DFT results

BaMgSe2 (Pnma) by r²SCAN+rVV10 => mean electron effective mass 0.48 electron masses
K2PbCl2F2 (I4/mmm) by r²SCAN+rVV10 => mean electron effective mass 0.79 electron masses
K2Mg2InCl7 (I4/mmm) by r²SCAN+rVV10 => mean electron effective mass 0.96 electron masses
MnFeO(BO3) (Pnma) by r²SCAN+U => mean electron effective mass 6.80 electron masses
TlHgIrCl6 (P312) by r²SCAN+rVV10 => mean electron effective mass 0.76 electron masses
Li5CrBr2Cl6 (Cmmm) by r²SCAN+U => mean electron effective mass 9.80 electron masses
aragonite CaCO3 (Pnma) by r2SCAN => mean electron effective mass 1.10 electron masses
LiTlAgCl3 (P21/m) by r²SCAN+rVV10 => mean electron effective mass 1.10 electron masses